{"compound": "m-ZrO2", "system": "Hf-on-Zr substitution next to a Si-on-Zr substitution, charge 0, C1 symmetry, local vibrational mode: the highest of 3, mainly a stretch of O-Si", "method": "RPBE at r2SCAN's lattice", "remark": "its lab check passed, but had no case like this; the structure may be metastable in r2SCAN", "harmonic wavenumber [cm-1]": 861}
{"compound": "a-SiO2 with 4.1 surface OH sites per nm²", "system": "band of the rock of CH2 bonded to C and N (the lower in wavenumber of 2 such; 2 modes per cell) at the reacting site after the step O-H* + SiMe3(NC4H8) → O-SiMe2(NC4H8)* + CH4, in-plane cell area of 1.5 nm²", "method": "rev-vdW-DF2", "remark": "not checked against measurements; one small patch, and a learned potential made the glass; the product may have lower forms", "infrared intensity (per cell, field normal to the surface) [km/mol]": 0.6}
{"compound": "Ta2C", "space_group": "#164", "system": "Sb-on-C substitution, element-rich limits at μi = μi(pure element) or where a vacancy formation energy reaches zero, other compounds neglected", "method": "PBEsol on r2SCAN geometries", "remark": "not checked against measurements", "solution energy (Ta-rich, Sb from bulk Sb) [eV]": 6.62, "solution energy (C-rich, Sb from bulk Sb) [eV]": 8.62}
{"compound": "amorphous GaZnO_x (Ga/Zn = 2/1)", "system": "O atom (bonded to 2 Ga and 1 Zn at 1.82 to 1.92 Å), defect-free, melt-quenched sample 4", "method": "LAK on r2SCAN geometries", "remark": "such values missed their lab check; a learned potential made the glass", "quadrupole coupling C_Q of ¹⁷O [MHz]": 4.07}